formula, space group, theory, result
SrBi2O4, "I41, tetragonal", r²SCAN, rms displacement along one axis at 298 K (Sr) 0.114 Å; rms displacement along one axis at 298 K (Bi) 0.105 Å; rms displacement along one axis at 298 K (O) 0.133 Å
GeSbP, "Pm, monoclinic", r²SCAN+rVV10, rms displacement along one axis at 298 K (Ge) 0.097 Å; rms displacement along one axis at 298 K (Sb) 0.125 Å; rms displacement along one axis at 298 K (P) 0.098 Å
sodium sulfate (Na2SO4), "Cmcm, orthorhombic", r²SCAN, rms displacement along one axis at 298 K (Na) 0.142 Å; rms displacement along one axis at 298 K (S) 0.091 Å; rms displacement along one axis at 298 K (O) 0.134 Å
TiC2N6H12F6, "C2/m, monoclinic", r²SCAN+rVV10, rms displacement along one axis at 298 K (Ti) 0.139 Å; rms displacement along one axis at 298 K (C) 0.150 Å; rms displacement along one axis at 298 K (N) 0.176 Å; rms displacement along one axis at 298 K (H) 0.213 Å; rms displacement along one axis at 298 K (F) 0.179 Å
HgO, P3221, r²SCAN+rVV10, rms displacement along one axis at 298 K (Hg) 0.127 Å; rms displacement along one axis at 298 K (O) 0.144 Å
SrSn3S4, "Pm, monoclinic", r²SCAN+rVV10, rms displacement along one axis at 298 K (Sr) 0.103 Å; rms displacement along one axis at 298 K (Sn) 0.127 Å; rms displacement along one axis at 298 K (S) 0.108 Å
Cs2Mo3O9(SeO3), P63, r²SCAN, rms displacement along one axis at 298 K (Cs) 0.161 Å; rms displacement along one axis at 298 K (Mo) 0.086 Å; rms displacement along one axis at 298 K (Se) 0.094 Å; rms displacement along one axis at 298 K (O) 0.115 Å
PtVO4, "I41md, tetragonal", r²SCAN, rms displacement along one axis at 298 K (Pt) 0.044 Å; rms displacement along one axis at 298 K (V) 0.059 Å; rms displacement along one axis at 298 K (O) 0.067 Å
Cu2CdGeTe3Se, "Cm, monoclinic", r²SCAN+rVV10, rms displacement along one axis at 298 K (Cu) 0.136 Å; rms displacement along one axis at 298 K (Cd) 0.135 Å; rms displacement along one axis at 298 K (Ge) 0.102 Å; rms displacement along one axis at 298 K (Te) 0.109 Å; rms displacement along one axis at 298 K (Se) 0.109 Å
MnGaTaO6, "P42nm, tetragonal", r²SCAN+U, rms displacement along one axis at 298 K (Mn) 0.053 Å; rms displacement along one axis at 298 K (Ga) 0.062 Å; rms displacement along one axis at 298 K (Ta) 0.056 Å; rms displacement along one axis at 298 K (O) 0.068 Å
Li7UO6, "R3, rhombohedral", r²SCAN+U, rms displacement along one axis at 298 K (Li) 0.110 Å; rms displacement along one axis at 298 K (U) 0.060 Å; rms displacement along one axis at 298 K (O) 0.086 Å
thallium dihydrogen phosphite (TlH2PO3), "Pna21, orthorhombic", r²SCAN, rms displacement along one axis at 298 K (Tl) 0.170 Å; rms displacement along one axis at 298 K (H) 0.217 Å; rms displacement along one axis at 298 K (P) 0.150 Å; rms displacement along one axis at 298 K (O) 0.190 Å
MgMnP2O7, C2, r²SCAN+U, rms displacement along one axis at 298 K (Mg) 0.077 Å; rms displacement along one axis at 298 K (Mn) 0.097 Å; rms displacement along one axis at 298 K (P) 0.064 Å; rms displacement along one axis at 298 K (O) 0.092 Å
CuZnGaSe3, Cm, r²SCAN, rms displacement along one axis at 298 K (Cu) 0.128 Å; rms displacement along one axis at 298 K (Zn) 0.114 Å; rms displacement along one axis at 298 K (Ga) 0.100 Å; rms displacement along one axis at 298 K (Se) 0.097 Å
B20 osmium monosilicide, -, r²SCAN, rms displacement along one axis at 298 K (Os) 0.054 Å; rms displacement along one axis at 298 K (Si) 0.065 Å
Mg3ZnO4, "Cm, monoclinic", r²SCAN, rms displacement along one axis at 298 K (Mg) 0.077 Å; rms displacement along one axis at 298 K (Zn) 0.080 Å; rms displacement along one axis at 298 K (O) 0.078 Å
CuInSeS, "R3m, rhombohedral", r²SCAN, rms displacement along one axis at 298 K (Cu) 0.139 Å; rms displacement along one axis at 298 K (In) 0.113 Å; rms displacement along one axis at 298 K (Se) 0.113 Å; rms displacement along one axis at 298 K (S) 0.106 Å
AgMgInSe3, "Cm, monoclinic", r²SCAN+rVV10, rms displacement along one axis at 298 K (Ag) 0.201 Å; rms displacement along one axis at 298 K (Mg) 0.140 Å; rms displacement along one axis at 298 K (In) 0.131 Å; rms displacement along one axis at 298 K (Se) 0.137 Å
thallium(I) arsenate (Tl3AsO4), "P63, hexagonal", r²SCAN, rms displacement along one axis at 298 K (Tl) 0.162 Å; rms displacement along one axis at 298 K (As) 0.130 Å; rms displacement along one axis at 298 K (O) 0.166 Å
Cu2CdSnSe3S, "Cm, monoclinic", r²SCAN, rms displacement along one axis at 298 K (Cu) 0.141 Å; rms displacement along one axis at 298 K (Cd) 0.130 Å; rms displacement along one axis at 298 K (Sn) 0.101 Å; rms displacement along one axis at 298 K (Se) 0.108 Å; rms displacement along one axis at 298 K (S) 0.107 Å
GdMoN3, "C2/c, monoclinic", r²SCAN, rms displacement along one axis at 298 K (Gd) 0.083 Å; rms displacement along one axis at 298 K (Mo) 0.067 Å; rms displacement along one axis at 298 K (N) 0.091 Å
cerium phosphate (CePO4), "P6222, hexagonal", r²SCAN+U, rms displacement along one axis at 298 K (Ce) 0.075 Å; rms displacement along one axis at 298 K (P) 0.078 Å; rms displacement along one axis at 298 K (O) 0.103 Å
Ba10TiRu4O20, Fmm2, r²SCAN, rms displacement along one axis at 298 K (Ba) 0.078 Å; rms displacement along one axis at 298 K (Ti) 0.070 Å; rms displacement along one axis at 298 K (Ru) 0.056 Å; rms displacement along one axis at 298 K (O) 0.088 Å
AgCd2GaO4, "I-42m, tetragonal", r²SCAN, rms displacement along one axis at 298 K (Ag) 0.202 Å; rms displacement along one axis at 298 K (Cd) 0.126 Å; rms displacement along one axis at 298 K (Ga) 0.104 Å; rms displacement along one axis at 298 K (O) 0.123 Å
CuGaTe2, R3m, r²SCAN+rVV10, rms displacement along one axis at 298 K (Cu) 0.131 Å; rms displacement along one axis at 298 K (Ga) 0.116 Å; rms displacement along one axis at 298 K (Te) 0.108 Å
Ag2Ga2Te3S, "C2, monoclinic", r²SCAN+rVV10, rms displacement along one axis at 298 K (Ag) 0.175 Å; rms displacement along one axis at 298 K (Ga) 0.119 Å; rms displacement along one axis at 298 K (Te) 0.123 Å; rms displacement along one axis at 298 K (S) 0.122 Å
MgSiAsP, "I212121, orthorhombic", r²SCAN, rms displacement along one axis at 298 K (Mg) 0.110 Å; rms displacement along one axis at 298 K (Si) 0.085 Å; rms displacement along one axis at 298 K (As) 0.090 Å; rms displacement along one axis at 298 K (P) 0.090 Å
Na3Eu(CO3)3, "Ama2, orthorhombic", r²SCAN, rms displacement along one axis at 298 K (Na) 0.125 Å; rms displacement along one axis at 298 K (Eu) 0.078 Å; rms displacement along one axis at 298 K (C) 0.097 Å; rms displacement along one axis at 298 K (O) 0.121 Å
Mg2FePtO6, "R3, rhombohedral", r²SCAN+U, rms displacement along one axis at 298 K (Mg) 0.073 Å; rms displacement along one axis at 298 K (Fe) 0.066 Å; rms displacement along one axis at 298 K (Pt) 0.051 Å; rms displacement along one axis at 298 K (O) 0.073 Å
InPSe3S, "P1, triclinic", r²SCAN+rVV10, rms displacement along one axis at 298 K (In) 0.120 Å; rms displacement along one axis at 298 K (P) 0.106 Å; rms displacement along one axis at 298 K (Se) 0.128 Å; rms displacement along one axis at 298 K (S) 0.128 Å
CdIn4As4Se, R3m, r²SCAN+rVV10, rms displacement along one axis at 298 K (Cd) 0.142 Å; rms displacement along one axis at 298 K (In) 0.119 Å; rms displacement along one axis at 298 K (As) 0.112 Å; rms displacement along one axis at 298 K (Se) 0.122 Å
double perovskite LiLa2IrO6, -, r²SCAN, rms displacement along one axis at 298 K (Li) 0.117 Å; rms displacement along one axis at 298 K (La) 0.080 Å; rms displacement along one axis at 298 K (Ir) 0.061 Å; rms displacement along one axis at 298 K (O) 0.089 Å